Na2ZnSiS4 (C2) by r²SCAN -> formation energy per atom -1.09 eV per atom
vanadium oxide (V$_2$O$_5$) (P$\bar{4}$m2), without spin polarization by r²SCAN -> formation energy per atom -2.46 eV per atom [expt.: V2O5 (Pmmn): formation enthalpy = -373 kcal/mol, or -2.31 eV/atom (298 K)]
platinum zirconium selenide (PtZrSe$_4$) (R$\bar{3}$m) by r²SCAN+rVV10 -> formation energy per atom -0.99 eV per atom
Cs-Au compound CsAu$_3$ (P6/mmm) by r²SCAN -> formation energy per atom -0.25 eV per atom
rubidium gold tungsten oxide (Rb$_7$Au$_3$W$_2$O$_8$) (P$\bar{4}$2m) by r²SCAN+rVV10 -> formation energy per atom -1.55 eV per atom
Ca$_7$Mg$_5$Te$_4$O$_{24}$ (P1) by r²SCAN -> formation energy per atom -2.51 eV per atom
ordered Na$_{0.25}$Li$_{0.75}$SrAs (P6$_3$mc) by r²SCAN+rVV10 -> formation energy per atom -1.16 eV per atom
scandium titanium nitride (ScTiN$_2$) (P4/mmm) by r²SCAN -> formation energy per atom -2.03 eV per atom
RbMg2Sb2 (I4/mmm) by r²SCAN -> formation energy per atom -0.57 eV per atom
La3Th (I4/mmm) by r²SCAN+rVV10 -> formation energy per atom 0.05 eV per atom
CaMg(TeO$_3$)$_2$ (R$\bar{3}$) by r²SCAN -> formation energy per atom -1.74 eV per atom
Zr2Pt (I4/mcm) by r²SCAN -> formation energy per atom -0.82 eV per atom
Li2Ag5In (P4/mmm) by r²SCAN -> formation energy per atom -0.15 eV per atom
gallium vanadium oxide (GaVO$_4$) (I$\bar{4}$) by r²SCAN -> formation energy per atom -2.29 eV per atom
Sr$_2$UN$_3$F (P2$_1$/c), without spin polarization by r²SCAN -> formation energy per atom -1.91 eV per atom
NbOF$_3$ (Fmmm) by r²SCAN+rVV10 -> formation energy per atom -3.25 eV per atom
NbO$_2$I (Ama2) by r²SCAN+rVV10 -> formation energy per atom -2.23 eV per atom
Mg$_3$TiO$_2$N$_2$ (Fmm2) by r²SCAN+rVV10 -> formation energy per atom -2.23 eV per atom
Bi3Te2Cl5 (P3) by r²SCAN+rVV10 -> formation energy per atom -0.87 eV per atom
Ba8Ti3SiS16 (Pm) by r²SCAN -> formation energy per atom -2.06 eV per atom
Lu$_3$(BO$_3$)(CO$_3$)$_3$ (R32) by r²SCAN -> formation energy per atom -2.61 eV per atom
scandium tantalum nitride (ScTaN$_2$) (R3m) by r²SCAN -> formation energy per atom -1.76 eV per atom
radium magnesium bismuth antimonide (RaMgBiSb) (P4/nmm) by r²SCAN+rVV10 -> formation energy per atom -0.84 eV per atom
cesium lead fluoride (Cs$_5$Pb$_3$F$_{11}$) (Ima2) by r²SCAN -> formation energy per atom -2.74 eV per atom
Na3BiS4 (I-43m) by r²SCAN -> formation energy per atom -0.79 eV per atom
thorium selenide (ThSe) (P6$_3$/mmc) by r²SCAN -> formation energy per atom -1.67 eV per atom
Pb$_2$HgO$_2$F$_2$ (C2/m) by r²SCAN+rVV10 -> formation energy per atom -1.56 eV per atom
cubic perovskite SrWO$_3$ by r²SCAN -> formation energy per atom -2.57 eV per atom
Cu2TeSe (P4mm) by GGA-PBEsol -> formation energy per atom -0.08 eV per atom
zirconium titanium antimonide (ZrTiSb) (I4/mmm) by r²SCAN+rVV10 -> formation energy per atom -0.75 eV per atom
iridium platinum boride (IrPt$_3$B$_2$) (Pm) by r²SCAN -> formation energy per atom -0.22 eV per atom
Li2MgGeO4 (P4122) by r²SCAN -> formation energy per atom -2.33 eV per atom